First-principles data

HSE06+D3 run on Tl2Cu3Pd3O8 [C2/c, monoclinic] finished: net moment = 0.0 μB/atom
r2SCAN run on Nb5Au7 [P-6m2, hexagonal] finished: net moment = 0.0 μB/atom
r²SCAN+D4 run on HgAl2Te2Cl4 [P2_1, monoclinic] finished: net moment = 0.0 μB/atom
r²SCAN+rVV10 run on RaFe2Se4 [I4/m, tetragonal] finished: net moment = 0.0 μB/atom